Computed values

At the r²SCAN level, a Zn atom (bonded to 4 O; 3.54 Å from the defect) at interstitial H (charge -1; as H on metal; nearest metals Zn at 1.6 Å, Zn at 1.6 Å, Ga at 3.0 Å, Zn at 3.5 Å and Zn at 3.6 Å) in gallium zinc oxide (amorphous, 1 Ga per 2 Zn) (remark: such values missed their lab check; a learned potential made the glass; usually not the lowest form at this charge; includes a lasting rearrangement of the glass; the sign means little, as η is near 1) shows a quadrupole coupling C_Q of ⁶⁷Zn of -16.6 MHz and a field-gradient asymmetry η of 0.92. According to HSE06 on r2SCAN geometries, a Zn atom (bonded to 4 O; 3.86 Å from the defect) at an O vacancy holding one H (charge +1; as H on metal; the missing O was bonded to 4 Zn; nearest metals Zn at 1.9 Å, Zn at 2.0 Å, Zn at 2.1 Å, Zn at 2.1 Å and Zn at 3.5 Å) in indium zinc oxide (amorphous, 1 In per 5 Zn) (remark: such values missed their lab check; a learned potential made the glass) has a quadrupole coupling C_Q of ⁶⁷Zn of 14.8 MHz. At the HSE06 on r2SCAN geometries level, a Zn atom (bonded to 4 O; 2.59 Å from the defect) at interstitial H (charge -1; as H on metal; nearest metals Zn at 1.6 Å, Zn at 1.7 Å, Zn at 2.0 Å, Zn at 2.6 Å and Zn at 3.4 Å) in indium zinc oxide (amorphous, 1 In per 3 Zn) (remark: such values missed their lab check; a learned potential made the glass; usually not the lowest form at this charge) shows a quadrupole coupling C_Q of ⁶⁷Zn of -21.0 MHz. At the r²SCAN level, a Zn atom (neighbours O at 1.90, 2.01 and 2.17 Å; H at 1.63 Å; nearest metal Zn at 2.62 Å; 1.63 Å from the defect) at an O vacancy holding two H (charge 0; as two H on metals; the missing O was bonded to 1 Ga and 3 Zn; nearest metals Ga at 1.6 Å, Zn at 2.1 Å, Zn at 2.2 Å, Zn at 3.0 Å and Zn at 3.5 Å) in gallium zinc oxide (amorphous, 1 Ga per 5 Zn) (remark: such values missed their lab check; a learned potential made the glass; includes a lasting rearrangement of the glass) shows a quadrupole coupling C_Q of ⁶⁷Zn of 38.9 MHz and a field-gradient asymmetry η of 0.72. At the HSE06 on r2SCAN geometries level, a Zn atom (bonded to 4 O; 3.15 Å from the defect) at interstitial H (charge -1; as H on metal; nearest metals Zn at 1.6 Å, Ga at 1.8 Å, Zn at 2.4 Å, Ga at 3.0 Å and Zn at 3.1 Å) in gallium zinc oxide (amorphous, 1 Ga per 1 Zn) (remark: such values missed their lab check; a learned potential made the glass; usually not the lowest form at this charge) shows a quadrupole coupling C_Q of ⁶⁷Zn of 21.2 MHz. At the LAK on r2SCAN geometries level, a Zn atom (bonded to 5 O at 1.92 to 2.14 Å) in indium zinc oxide (amorphous, 5 In per 1 Zn) (pristine, quenched model 7) (remark: such values missed their lab check; a learned potential made the glass; the sign means little, as η is near 1) shows a quadrupole coupling C_Q of ⁶⁷Zn of -22.8 MHz. At the r²SCAN level, a Zn atom (neighbours O at 1.86, 1.99, 2.13 and 2.20 Å; nearest metal Ga at 2.91 Å; 2.14 Å from the defect) at an O vacancy (charge +2; the missing O was bonded to 2 Ga and 1 Zn; nearest metals Zn at 2.1 Å, Ga at 2.4 Å, Zn at 2.9 Å, Ga at 2.9 Å and In at 3.1 Å) in InGaZnO4 with an amorphous structure (remark: such values missed their lab check; a learned potential made the glass) shows a quadrupole coupling C_Q of ⁶⁷Zn of -37.8 MHz and a field-gradient asymmetry η of 0.72. At the r²SCAN level, a Zn atom (bonded to 4 O; 3.73 Å from the defect) (the lower in coupling of 2 such) at an O vacancy (charge 0; the missing O was bonded to 1 In, 1 Ga and 2 Zn; nearest metals Zn at 1.6 Å, Zn at 1.7 Å, In at 2.2 Å, Ga at 2.4 Å and Zn at 2.8 Å) in amorphous In-Ga-Zn oxide (In:Ga:Zn = 1:3:6) (remark: such values missed their lab check; a learned potential made the glass) shows a quadrupole coupling C_Q of ⁶⁷Zn of 19.9 MHz and a field-gradient asymmetry η of 0.48. According to LAK on r2SCAN geometries, a Zn atom (bonded to 4 O and 1 H; to 4 O without the defect; 1.96 Å from the defect) at interstitial H (charge -1; as H on metal; nearest metals Zn at 1.7 Å, Zn at 2.0 Å, In at 2.0 Å, In at 2.8 Å and Zn at 3.3 Å) in indium zinc oxide (amorphous, 1 In per 2 Zn) (remark: such values missed their lab check; a learned potential made the glass; it may ionize in a larger cell; usually not the lowest form at this charge) has a quadrupole coupling C_Q of ⁶⁷Zn of -18.8 MHz. According to r²SCAN, a Zn atom (neighbours O at 2.01, 2.01, 2.04, 2.11 and 2.16 Å; nearest metal Zn at 2.92 Å; 2.62 Å from the defect) at interstitial H (charge +1; as a hydroxyl; nearest metals Zn at 2.3 Å, Zn at 2.5 Å, Zn at 2.5 Å, Zn at 2.6 Å and Ga at 2.8 Å) in a-InGaZnO (In:Ga:Zn = 2:1:3) (remark: such values missed their lab check; a learned potential made the glass) has a quadrupole coupling C_Q of ⁶⁷Zn of 13.7 MHz and a field-gradient asymmetry η of 0.74.